DFT results

formula	system	theory	remark	result
TS3, acid (H3O⁺) hydrolysis of the Ge-O bond of Ge(OH)3-OGe(OH)3 (GeO2 cluster), aq.	6 further explicit waters, etchant at 1 mol/L, associative path; at this point: H transfer	ωB97M-V/SMD//B3LYP-D4	-	Ge-O WBO (bond to leaving group) 0.40; IAO charge on the central Ge atom 1.75 e; partial charge on the leaving oxygen from intrinsic atomic orbital analysis -0.80 e
unsupported 12-cation-layer (011) slab cleaved from ferroelectric o-Hf0.5Zr0.5O2 (Pca21)	polar c axis, layer-by-layer Hf/Zr ordering, coverage of 3 H2O on each face with 1 H⁺ relocated from the positive to the negative face, both per 37 Å²	r2SCAN on r2SCAN+rVV10 geometries	not checked against measurements; some molecules are loosely bound and turn easily; sensitive to the arrangement of H	E_vac(P+ face) − E_vac(P− face) -0.50 eV
gas-phase dissociative ionization e⁻ + TiCl3(dmae) → TiCl3 + dmae⁺ (rearranged) + 2 e⁻	dmae: 2-dimethylaminoethoxo	r2SCAN-D4//ωB97X-D3(BJ)	not checked against measurements	thermodynamic energy threshold E_thr at 0 K 9.40 eV
α-cristobalite SiO2(101) slab with single (Q3) silanols at a coverage of 4.9 nm⁻²	Si atom (in C3H9O2Si; bonded to 2 O and C, and to O of the surface) of the adsorbed product of the step O-H* + SiMe(OMe)3 → O-SiMe(OMe)2* + MeOH, θ = 0.61 nm⁻²	r2SCAN ΔSCF on r2SCAN+rVV10 geometries	its lab check passed, but had no case like this; the product may have lower forms	Si 2p3/2 core ionization energy (relative to the vacuum level of the surface with no adsorbate, calibrated using one experimental peak) 108.15 eV; Si 2p3/2 CLS relative to the substrate component -0.49 eV; Si 2p3/2 initial-state shift vs. the substrate line -0.47 eV; Si 2p3/2 XPS shift due to final-state effects, measured from the substrate's own peak -0.02 eV
beta-Ga2O3	C_{O}-Si_{Ga}, charge 0, spin 1/2, on the Ga site with 4 O at a mean 1.84 Å and the O site with 3 Ga at a mean 1.87 Å, about C1 symmetry, nucleus: O with 1 Si at 1.68 Å and 2 Ga at 2.05 to 2.15 Å, 2.81 Å from the atom with the most spin	PBEsol on HSE06 geometries	-	¹⁷O A_iso -7.58 MHz; ¹⁷O dipolar hyperfine coupling T (A∥ = a_iso + 2T) -2.67 MHz; ¹⁷O quadrupole coupling constant -2.92 MHz; spin-up minus spin-down electron count in the atom's Voronoi cell 0.016 electrons
one H substituting for O in amorphous In-Ga-Zn oxide (In:Ga:Zn = 4:1:1)	site average	HSE06 (relaxed in HSE06)	a learned potential made the glass; not checked against measurements	reaction energy of H2 gas with the vacancy to fill it, per H atom, charge +2 empty and +1 filled, Fermi level at the conduction band edge (CBM), negative if favorable 0.09 eV
amorphous 2:3:1 indium-gallium-zinc oxide	Ga atom (bonded to 4 O; 3.64 Å from the defect) at an O vacancy (charge +2; the missing O was bonded to 3 In; nearest metals In at 2.2 Å, In at 2.4 Å, In at 2.7 Å, Ga at 2.8 Å and Zn at 3.3 Å)	r²SCAN	not checked against measurements; a learned potential made the glass; without the cell's charged background, about 0.2 eV higher per unit of positive charge; with the core hole its sign may differ	initial-state gallium 1s core-electron binding energy minus its mean value in the film without defects -0.25 eV; change in the atom's initial-state Ga 1s binding energy on introducing the defect -0.20 eV
bilayer GaSe-type In2SSe, AbbA CbbC stacking, top layer flipped relative to the bottom one so that S faces S, top layer S-In-In-Se from the bottom	stacking listed bottom to top, anions in uppercase	DFT-LDA	not checked against measurements	total energy relative to AbbA BaaB stacking -4.00 meV per unit cell; vertical distance between the nearest atomic planes of adjacent layers 2.678 Å; rigid-layer shear (C) mode frequency 18.2 cm⁻¹; layer-breathing phonon frequency with the layers treated as rigid 24.5 cm⁻¹
amorphous oxide of In and Zn in the atomic ratio 2:1	O atom (neighbours In at 2.10 Å (which has 3 O), In at 2.10 Å (5 O), In at 2.24 Å (6 O); 2.3 Å from the defect) at an O vacancy (charge 0; the missing O was bonded to 4 In; nearest metals In at 1.4 Å, In at 2.0 Å, In at 2.4 Å, In at 2.8 Å and Zn at 3.7 Å), broadening of 1 eV, energy axis shifted so the ZnO peak matches experiment	LAK with a full core hole on r2SCAN geometries	such values missed their lab check; a learned potential made the glass	O K-edge XANES onset energy at σ = 0.25 Mb 530.74 eV; E_centroid (O K-edge XAS, 528–548 eV) 538.25 eV; position of the 1st of 5 absorption peaks at the O K edge 532.0 eV; O K-edge XAS peak position (peak 2 of 5) 533.4 eV; E_peak (O K-edge absorption, peak 3 of 5) 537.4 eV; location of the 4th of 5 maxima in the O K-edge absorption cross-section 545.1 eV
dimerized Si(100)-(2×1) with one terminal Si-Cl bond per dimer atom	etch step (*Si)2(*SiCl)Si• + Cl2(g) → (*Si)2(*SiCl)SiCl + Cl(g) (the dangling bond taking Cl from Cl2), computational cell spanning 1.18 nm² in the surface plane	HSE06-D3(BJ)//r2SCAN+rVV10 with a ωB97M-V cluster correction	r2SCAN+rVV10 missed its lab check on barriers; a higher saddle may lie on the way; its electronic state is in doubt; semilocal DFT tends to lower or remove radicals' barriers	E(TS) − E(adsorbed reactants) 0.47 eV
Ca-doped polar orthorhombic Hf0.75Zr0.25O2 (Pca2₁) with Ca on 3.12% of cation sites and charge-compensating vacancies on 1.56% of O sites	no applied stress, one quasirandom Hf23Zr8CaO63 supercell, single-domain homogeneous reversal, Pbcm-mediated, O crossing from one side of the cation planes to the other	r2SCAN+rVV10	this method missed its lab check; real films switch at far lower fields	intrinsic coercive field from the maximum slope of the switching path, forward 17.5 MV/cm; backward intrinsic coercive field (maximum-slope estimate from the switching path) 17.7 MV/cm
diamond-cubic Ge	Ga_{Ge}-Si_{Ge}, at the measured lattice, charge -1, atom: Ga with 1 Si at 2.38 Å and 3 Ge at 2.43 Å, part of the defect	PBEsol ΔSCF on r2SCAN geometries	such values missed their lab check, which had only other elements; one k-point can split like atoms by about 0.3 eV	ΔE_B(Ga 2p) relative to Ga_Ge (q = -1) -0.02 eV